Task: estimate the PBEsol+D3(BJ) result for a (010)-oriented ordered Na$_{0.5}$Li$_{0.5}$H$_{2}$N surface (No. 43) (film thickness 10.5 Å) (remark: doubtful: it includes the strain energy of another functional's geometry).
Answer: surface energy 0.41 J/m^2

Task: estimate the LDA result for a (11$\bar{2}$0)-oriented ordered Mg$_{0.5}$Hg$_{0.5}$S surface (No. 160) (film thickness 8.1 Å).
Answer: surface energy 0.51 J/m^2